Computed values

formula & space group & functional & density [g/cm³] & energy above competing phases [meV/atom] & cohesive energy [eV/atom] & states at Fermi level [per eV per atom] \\
\hline
LaNi8P2 & C2/m & r2SCAN & 8.10 & 32 & 4.84 & 0.59 \\